Calculated properties

When the reaction Zr(THF)2* + 4 F* → Zr vacancy + ZrF4(THF)2(g) at a top Zr atom (originally bonded to 6 F) on β-ZrF₄(100) slab (surface area of 1.54 nm² per cell) is calculated with rev-vdW-DF2//r2SCAN+rVV10 (remark: not checked against measurements), the desorption energy of the etch product is 3.08 eV.
When a surface W atom (bonded to 10 W, and to C of the adsorbate; level with the adsorbate-free surface's top heavy atom; one of 2 alike) beside reacted InMe3 (split into CH3In (on W) and 2 × CH3 (on W)) on clean W(110) (adsorbed at an areal density of 0.88/nm²) is calculated with PBEsol ΔSCF on r2SCAN+rVV10 geometries (remark: its lab check passed, but had no case like this; other products may be lower), the core-level W 4f7/2 binding energy (from the Fermi level, calibrated to one measured line) is 31.20 eV and the core-level W 4f7/2 binding-energy shift (relative to the substrate's own line) is -0.19 eV.
When the reaction Si-O + NH3 → Si-NH2 + H-O of one molecule with one Si-O bond in amorphous MgSiO₃ network (for cleavage of an individual 1.65 Å Si–O bond chosen for a low-lying transition state, target Si bearing 4 O, departing O shared by 1 Si and 2 Mg at 93° and 113° to that bond) is calculated with r2SCAN+rVV10 (remark: a learned potential made the glass; other bonds change too; the highest of 2 saddles; rough, as the saddle's unstable mode wasn't resolved), the zero-point correction to the transition-state energy (relative to the free gas and the empty glass) is 0.11 eV.
We ran ωB97M-V//ωB97X-D3(BJ) on the gas-phase oxidative addition Co(CO)2(NO) + CH4 → CoH(CH3)(CO)2(NO) (remark: this method missed its lab check on activation energies; spin-contaminated) and found that its activation enthalpy at 298 K (from separated reactants, singlet path) is 128.3 kJ/mol.
We ran RPBE//r2SCAN+rVV10 on the reaction 1/2 Br2(g) → Br(surface) on copper (110) surface, bare before adsorption, with 8.4 × 10¹⁴ Br atoms/cm² adsorbed (surface area of 0.72 nm² per cell) (remark: r2SCAN+rVV10 missed its lab check) and found that its mean reaction energy (from zero up to this coverage) is -1.18 eV and its mean reaction energy (from 5.6 per nm² up to this coverage) is -0.32 eV.
We ran RPBE-D3//r2SCAN+rVV10 on MeOH adsorbed on fluorinated wurtzite ZnO(10-10), with 11.9 F per nm² (non-dissociative adsorption, θ = 0.75 nm⁻²) (remark: not checked against measurements; the surface is metastable, as it has a lower form) and found that its adsorption energy (negative if bound) is -0.81 eV.
We ran r2SCAN meta-GGA on an O atom (bonded to 3 In; 2.70 Å from the defect) at an O vacancy holding two H (charge 0; as two H on metals; the missing O was bonded to 3 In and 1 Zn; nearest metals In at 2.1 Å, Zn at 2.3 Å, In at 2.5 Å, In at 2.6 Å and Zn at 3.4 Å) in amorphous indium gallium zinc oxide with an atomic ratio of In:Ga:Zn = 1:1:2 (remark: not checked against measurements; a learned potential made the glass; includes a lasting rearrangement of the glass; with the core hole its sign may differ) and found that its initial-state O 1s binding-energy shift (relative to its element's mean in the defect-free film) is -0.30 eV and its initial-state O 1s binding-energy shift (relative to the same atom without the defect) is -0.02 eV.
We ran HSE06-D3(BJ)//r2SCAN+rVV10 on the etch step (*Ge)2(*GeF)SiF + HF(g) → (*Ge)(*GeF)SiF2 + *GeH (HF breaking the Si-Ge back bond; Ge in place of three of the site's Si neighbours) on dimerized Si(100)-(2×1) with one terminal Si-F bond per dimer atom (simulation cell of 1.18 nm²) (remark: r2SCAN+rVV10 missed its lab check on barriers) and found that its activation barrier (from the adsorbed state) is 1.58 eV, its transition-state energy (relative to the separated reactants) is 1.27 eV and its reverse barrier is 1.73 eV.
We ran r2SCAN+rVV10 on polar orthorhombic ZrO₂ whose cation sites are 12.5% Y and 6.25% Ge, with 3.12% of the O sites vacant to compensate (0 GPa, Zr₂₆Y₄Ge₂O₆₂ quasirandom supercell, single configuration, single domain, 1-axis on the long axis, 3-axis on the polarization vector as defined from cubic fluorite) (remark: not checked against measurements; the polar phase is strongly distorted) and found that its elastic constant C44 is 58 GPa, its elastic constant C55 is 60 GPa and its elastic constant C66 is 87 GPa.
When θ-TaN (after r2SCAN structural relaxation) is calculated with HSE06 hybrid DFT (remark: its Fermi surface is small, so slight doping could change this greatly), the product ρλ of resistivity and mean free path (constant mean free path, along a) is 245 ×10⁻¹⁶ Ω m², the product ρλ of resistivity and mean free path (constant mean free path, along c) is 522 ×10⁻¹⁶ Ω m² and the product ρλ of resistivity and mean free path (constant mean free path, from the conductivity's mean over directions) is 298 ×10⁻¹⁶ Ω m².
We ran PBEsol on rescaled r2SCAN geometries on a free-standing 0.42 nm thick (100) film of TiN [Fm-3m] (2 atomic layers) and found that its density of states at the Fermi level is 0.560 states/(eV atom).
We ran HSE06 on r2SCAN geometries on a Ga atom (neighbours O at 1.81, 1.86, 1.87 and 1.89 Å; nearest metal Ga at 3.09 Å; 5.15 Å from the defect) at an O vacancy holding one H (charge 0; as H on metal; the missing O was bonded to 2 Ga and 1 Zn; nearest metals Ga at 1.6 Å, Ga at 1.8 Å, Zn at 2.2 Å, Ga at 2.9 Å and Ga at 3.1 Å) in amorphous gallium-zinc oxide (5:1 Ga:Zn) (remark: not checked against measurements; a learned potential made the glass; it may ionize in a larger cell; this method's Ga and In couplings were 30 to 70% too small in two measured radicals; the isotropic part lacks core polarization; this form is never the stable one in HSE06) and found that its isotropic ⁶⁹Ga hyperfine coupling is 142 MHz, its principal ⁶⁹Ga hyperfine value (smallest in size) is 139 MHz, its principal ⁶⁹Ga hyperfine value (middle in size) is 140 MHz and its principal ⁶⁹Ga hyperfine value (largest in size) is 147 MHz.
We ran RPBE//rev-vdW-DF2 on the reaction Ta((CH3)3CN)(N(CH3)2)3* → Ta((CH3)3CN)(CH3NCH2)(N(CH3)2)2* + H* on Al-terminated Al3Ta(110) precovered with 15.1 H per nm² (in-plane cell area 1.86 nm²) and found that its energy of the transition state relative to the gas-phase reactant is 2.75 eV.
We ran DFT-LDA on polar orthorhombic (space group No. 29, Pca2_1) ZrO₂ containing Nb on 12.5% of cation sites and compensating cation-site vacancies on 3.12% of cation sites (0 GPa, Zr₂₇Nb₄O₆₄ quasirandom supercell, single configuration, single domain, 1-axis on the long axis, 3-axis on the polarization vector as defined from cubic fluorite) (remark: not checked against measurements) and found that its piezoelectric constant d33 is -3.4 pm/V, its piezoelectric constant d31 is -1.9 pm/V, its piezoelectric constant d32 is -2.9 pm/V, its piezoelectric constant d15 is -2.5 pm/V, its piezoelectric constant d24 is 8.1 pm/V and its piezoelectric constant d33,f of a clamped film (along c) is -5.05 pm/V.
We ran HSE06 hybrid DFT on the F interstitial next to a B-for-Si substitution in quartz (SiO₂) [P3₂21] (charge -1, spin 1/2, about C1 symmetry, nucleus: O with 2 Si at 1.66 to 1.84 Å, part of the defect and with the most spin) and found that its principal ¹⁷O hyperfine value (smallest in size) is 75.9 MHz, its principal ¹⁷O hyperfine value (middle in size) is 76.3 MHz, its principal ¹⁷O hyperfine value (largest in size) is -184 MHz and its core-polarization part of the isotropic ¹⁷O hyperfine coupling is 74.1 MHz.
When N interstitial at the coincidence-site-lattice interface between NiAl(110) and Si-terminated 3C-SiC(111) (solute coverage 1 atom per 1.16 nm², 10:14 coincidence cell, 10.9° rotation, SiC strained 1.4% and -0.6%) is calculated with r2SCAN meta-GGA (remark: not checked against measurements; an idealized interface, with no sites tried inside the SiC; includes a transfer of charge that parted faces wouldn't have), the free-surface segregation energy from an interstitial site in bulk NiAl (negative if bound) (solute on the SiC fracture surface) is -2.67 eV.
We ran HSE06 hybrid DFT on oxygen interstitial (O_i) in amorphous InGaZnO₄ (at a site where it rests at charge 0 as a peroxide ion, with O bonded to In at 2.24 Å, In at 2.25 Å, In at 2.30 Å, and O bonded to Ga at 2.09 Å, Ga at 2.32 Å) (remark: a learned potential made the glass; not checked against measurements, and a related check on crystals missed; a single hole may be bound too weakly; one site in one model) and found that its transition level below conduction band (0/-1) is 0.94 eV, its transition level below conduction band (-1/-2) is 1.17 eV, its transition level above valence band (0/-1) is 1.41 eV and its transition level above valence band (-1/-2) is 1.18 eV.
When the H interstitial next to the F interstitial in alpha-Ge (at the measured lattice, charge 0, C3v symmetry, local vibrational mode: the 3rd highest of 3, a bend or wag of H across its bonds to Ge and Ge, 2-fold degenerate) is calculated with RPBE (remark: the structure may be metastable in r2SCAN), the harmonic wavenumber (64-site cell, one k-point) is 347 cm-1.
When Sb(OH)₃ + HF = SbF(OH)₂(H₂O) (aqueous) is calculated with ωB97M-V/SMD//B3LYP-D4 with 12 explicit outer waters plus a DLPNO-CCSD(T) correction found without them (remark: not checked against measurements, and ωB97M-V/SMD's mean absolute error on binding constants is 1.8 log units), the log10 of the equilibrium constant at 25 °C is 2.3.
When antipolar orthorhombic (Pbca) HfO2 with Sc on 3.12% of the cation sites and Nb on 3.12% of the cation sites (stress-free, one quasi-random Hf30ScNbO64 cell) is calculated with r2SCAN meta-GGA (remark: not checked against measurements), the shortest edge of the pseudocubic cell is 5.000 Å, the middle edge of the pseudocubic cell is 5.059 Å and the longest edge of the pseudocubic cell is 5.224 Å.
When the reaction B-N + NH3 → B-NH2 + H-N of one molecule with one B-N bond in sp²-bonded a-BN (attack at the B of one BN3 unit, 1.5 Å bond taken as typical, leaving N shared by 3 B at 114° and 115° to this bond) is calculated with r2SCAN on r2SCAN+rVV10 geometries (remark: barely checked against measurements; the glass is a bond-switching model; probably about 0.2 eV too low, to judge by coupled cluster on molecules; the highest of 2 saddles), the transition-state energy (relative to the free gas and the empty glass) is 2.23 eV.
We ran DFT (PBEsol) on the (213̄4) twin boundary in A3 Re (remark: the same calculation in r2SCAN missed its lab check) and found that its grain boundary energy is 1.799 J/m².
When a Zn atom (bonded to 4 O; 3.60 Å from the defect) at an O vacancy (charge 0; the missing O was bonded to 2 In and 2 Zn; nearest metals Zn at 1.6 Å, Zn at 1.7 Å, In at 1.9 Å, In at 2.6 Å and Ga at 3.4 Å) in amorphous In-Ga-Zn oxide (In:Ga:Zn = 2:1:2) is calculated with r2SCAN meta-GGA (remark: not checked against measurements; a learned potential made the glass; with the core hole its sign may differ), the initial-state Zn 1s binding-energy shift (relative to its element's mean in the defect-free film) is 0.02 eV and the initial-state Zn 1s binding-energy shift (relative to the same atom without the defect) is -0.12 eV.
When interstitial O in a stack of amorphous Al2O3 between W(110) electrodes with 6.2 more O per nm² (1.4 Å from the electrode's outer plane at interface 1, 8.8×10¹³ per cm²) is calculated with r2SCAN meta-GGA (remark: one site in one model), the number of Bader electrons that the electrode gains from the defect is -1.04, the length of the O atom's shortest bond, to W is 2.06 Å and the Bader charge of the O atom is -1.25 e.